Calculated properties

rev-vdW-DF2 gives Ga₂AsBr in No. 160 (at the lattice parameters of Ga₂PBr) a mean distance to the nearest neighbour of 2.526 Å and a mean distance from the As site to its 3 nearest neighbours of 2.383 Å. LAK gives Sc₆NiTe₂ in No. 189 a density of states within about 0.2 eV of the Fermi level of 1.031 states/eV per atom. EAM (force field) gives TiTaMo₄ in No. 10 ((001)-plane biaxial strain: -0.75%) an energy relative to the unstrained cell of 2.186 meV/atom and a mean in-plane stress, positive in tension of -2.867 GPa. DFT-PBEsol gives half-Heusler LuNiSb in No. 216 a shear modulus (Hill average) of 68.49 GPa, a Young's modulus (Hill average) of 169.8 GPa, an elastic constant C11 of 216.4 GPa, an elastic constant C12 of 54.84 GPa and an elastic constant C44 of 61.34 GPa.